When tetragonal EuCuSF in P4/nmm, #129 (ε_[001] = +2%, uniaxial) is calculated with ωB97X, the magnetic moment per atom is 1.8 μB per atom. When trigonal AlGa5N5As in P3m1, #156 (P = 3 GPa) is calculated with HSE06 hybrid DFT, the calculated VBM–CBM gap is 0.0 eV. We ran DFT (PBEsol) on hexagonal NbCr6Ge6 in P6/mmm, #191 and found that its mean density of states in a window of roughly ±0.4 eV centred on E_F is 0.966 states/eV per atom. We ran DFT (PBEsol) on monoclinic SrN6 in P21/m, #11 (ε_[100] = +1.5%, uniaxial) and found that its optical absorption threshold at 10 per micron is 4.274 eV, its R at 589 nm is 13.54 %, its index of refraction at 589 nm is 2.164, its extinction coefficient κ (λ = 589 nm) is 0.000, its index of refraction at 193 nm is 0.555 and its extinction coefficient κ (λ = 193 nm) is 1.746. When hexagonal boron nitride in P-6m2, #187 is calculated with rev-vdW-DF2 (remark: doubtful: the k-points may have missed a band edge, or a crossing of bands), the CBM effective mass is 0.85 m0. When Ag2MnWO6 in R3 is calculated with SevenNet-0+D3(BJ) (machine-learned potential), the min. optical phonon freq. at Γ (imag. as negative) is 75.95 cm-1. We ran CHGNet 0.3.0 (machine-learned potential) on tetragonal FeSi5 in I4/mcm, #140 (biaxially strained by -1% in the (001) plane) and found that its atomic volume is 13 A^3/atom. When cubic Tl2AgRhCl6 in Fm-3m, #225 is calculated with OFR2, the atomic volume is 24 A^3/atom. We ran r2SCAN+rVV10 on HfPt2Se5Te in P3m1 (+0.75% biaxial strain in the (0001) plane) and found that its unit-cell parameter a is 3.787 Å, its c-axis lattice parameter is 17.00 Å, its density is 8.581 g/cc, its average distance from each atom to its closest neighbor is 2.593 Å, its minimum first-shell coordination distance d_min of Hf is 2.654 Å and its longest Hf–neighbour distance in the first coordination sphere is 2.871 Å. We ran DFT (PBEsol) on rhombohedral KAg2PCl6 in R3, #146 and found that its atomic volume is 27 A^3/atom. We ran MS-B86bl on orthorhombic tridymite (silicon dioxide) in C2221, #20 (ε_[100] = -2%, uniaxial) and found that its calculated VBM–CBM gap is 6.3 eV. When unstrained SiO2 (amorphous, fused silica) is measured, the band gap is 9.0 eV (298 K). When MoRu in R-3m (on the lattice of MoAg) is calculated with r2SCAN meta-GGA, the calculated VBM–CBM gap is 0.0 eV. Measurements on unstrained Mo0.5Ru0.5 (alloy) find a band gap of 0 eV (a metal, no gap).